## W2C (space group P-31m), platinum impurity atoms dissolved, chemical-potential range limited by precipitation of the pure elements or by vacancies forming spontaneously, without other compounds as competing phases
PBEsol on r2SCAN geometries results
remark: the same calculation in r2SCAN missed its lab check
equilibrium activation energy of diffusion by W vacancies, from its most stable site (W-rich): 4.49 eV
equilibrium activation energy of diffusion by W vacancies, from its most stable site (C-rich): 4.38 eV